Simulation summary

* alpha-PbO2-type GeO2: r2SCANh computed band gap 3.83 eV [expt.: GeO2 (rutile, P42/mnm): band gap = 4.68 eV]
* PdNi7Ge4 (space group P-3m1, no. 164): optPBE-vdW computed band gap 0.00 eV
* C6H10S6 (space group C2, no. 5), under an applied pressure of 6 GPa: PBEsol+D3 computed band gap 1.27 eV
* MgCrMn2B4 (space group Pmmm, no. 47): PBEsol+DMFT computed band gap 0.00 eV
* α-NbPd3, -2.4% isotropic strain within the (001) plane: DFT (PBEsol) computed band gap 0.00 eV
* CaRuCuSi2 (space group C2): AM05 computed band gap 0.00 eV
* Zr2TiNi4Si4 (space group Imm2, no. 44): r2SCAN meta-GGA computed band gap 0.00 eV
* Hf4AuCu2Ga (space group R-3m): HSEsol computed band gap 0.00 eV